Calculated properties

With DFT-LDA, we obtain for Ca8Bi3SbO2 (No. 38) a formation energy from the elements of -1.73 eV atom⁻¹. Calculations on YSc7In4N12 (No. 107) with r2SCAN+rVV10 yield a formation energy from the elements of -1.45 eV atom⁻¹. Calculations on RuCo3Si8 (Cmmm) with PW91 (remark: doubtful: it includes the strain energy of another functional's geometry) yield a formation energy from the elements of -0.36 eV atom⁻¹. Calculations on WSeTe (No. 186) with DFT (PBE) (remark: doubtful: it includes the strain energy of another functional's geometry) yield a formation energy from the elements of -0.29 eV atom⁻¹. With DFT-LDA, we obtain for ZrSnHf2Si2O12 (No. 5) a formation energy from the elements of -3.03 eV atom⁻¹. Calculations on ordered Zr0.5Ti0.5Si (No. 26) with DFT-LDA (remark: doubtful: it includes the strain energy of another functional's geometry) yield a formation energy from the elements of -0.88 eV atom⁻¹. Calculations on PbSnSeTe (R3m) with PET-MAD-S 1.6 (machine-learned potential) yield a formation energy from the elements of -0.47 eV atom⁻¹. With DFT (PBE), we obtain for ilmenite-type ZnGeO3 a formation energy from the elements of -1.55 eV atom⁻¹. With PBE+D3(BJ), we obtain for MgAl3B8 (No. 191) a formation energy from the elements of -0.13 eV atom⁻¹. Calculations on SnGeS2Se2 (No. 12) with PET-MAD-S 1.6+D3(BJ) (machine-learned potential) yield a formation energy from the elements of -0.35 eV atom⁻¹. Calculations on chalcopyrite CuAlSe2 with DFT-LDA yield a formation energy from the elements of -0.62 eV atom⁻¹. Calculations on GeCN2O (No. 9) with SevenNet-l3i5 (machine-learned potential) yield a formation energy from the elements of -0.16 eV atom⁻¹. Calculations on Li2CdGeS4 (Pmn21) with r2SCAN meta-GGA (remark: doubtful: it includes the strain energy of another functional's geometry) yield a formation energy from the elements of -1.02 eV atom⁻¹. Calculations on GeSiN2O (No. 8) with PBE+D3(BJ) (remark: doubtful: it includes the strain energy of another functional's geometry) yield a formation energy from the elements of -1.08 eV atom⁻¹. With PBEsol+D3(BJ), we obtain for Cd3HgS4 (Cm) (remark: doubtful: it includes the strain energy of another functional's geometry) a formation energy from the elements of -0.56 eV atom⁻¹. Calculations on InGa3As2Sb2 (No. 42) with r2SCAN meta-GGA yield a formation energy from the elements of -0.30 eV atom⁻¹. Calculations on a freestanding sheet of 3R-NbS2 (1 monolayer) with SevenNet-0 (machine-learned potential) (remark: doubtful: it includes the strain energy of another functional's geometry) yield a formation energy from the elements of -1.01 eV atom⁻¹. With PET-OMAD-S (machine-learned potential), we obtain for B19 WIr a formation energy from the elements of -0.31 eV atom⁻¹. Calculations on a freestanding sheet of 2H ε-GaSe (1 monolayer) with SevenNet-0+D3(BJ) (machine-learned potential) yield a formation energy from the elements of -0.52 eV atom⁻¹. With DFT (PBE), we obtain for quasi-skutterudite Ca3Rh4Sn13 (remark: doubtful: it includes the strain energy of another functional's geometry) a formation energy from the elements of -0.49 eV atom⁻¹. With PBE+D3(BJ), we obtain for HfSnTeS3 (No. 6) a formation energy from the elements of -0.90 eV atom⁻¹. With PET-OMat-S (machine-learned potential), we obtain for Nb4V2C3N3 (No. 12) a formation energy from the elements of -0.72 eV atom⁻¹. Calculations on BaAl2Si2 (Pnma) with PET-OMAD-S (machine-learned potential) yield a formation energy from the elements of -0.31 eV atom⁻¹. Calculations on NbAsP (No. 12) with DFT (PBEsol) (remark: doubtful: it includes the strain energy of another functional's geometry) yield a formation energy from the elements of -0.66 eV atom⁻¹.